formula, space group, case, theory, remark, E_vac − E_F [eV]
WMo₆, No. 139, "(001)-oriented surface, 11.0 Å film", DFT-PBEsol, -, 3.98
NiCu8, I4/mmm, "(001) surface, 5.3 Å film", N12, -, 4.29
ZrPd₂In, -, "(110)-cut slab, about 7 Å thick, with Pb for the outermost In", BLYP, -, 3.72
ZrNb₃CN₃, No. 156, "(112̄0)-oriented surface, 7.6 Å film", DFT-r2SCAN, -, 3.92
Pd₂Bi, No. 189, "(101̄0)-oriented surface, 20.0 Å film", BEEF-vdW, -, 4.57
CaPdNiP₂, No. 119, "(100)-oriented surface, 8.0 Å film", HISS, -, 3.99
CrAl₁₂, -, "(001)-cut slab, about 8 Å thick", rMS-RPBEl, doubtful, 3.88
LaPdGe₂, -, "(001)-cut slab, about 9 Å thick, with Y for the outermost La", DFT-r2SCAN, -, 4.24
Pt₄CuSn, No. 12, "(100)-oriented surface, 8.8 Å film", DFT-HSE06, -, 5.08
LaPdAuSn₂, No. 11, "(010)-oriented surface, 6.9 Å film", DFT-HSE06, -, 4.09
VMo₁₁, No. 71, "(001)-oriented surface, 19.8 Å film", DFT (LDA), -, 4.45
Sr₆Sb₃O₂, No. 139, "(101)-oriented surface, 9.7 Å film", DFT-HSE06, -, 3.28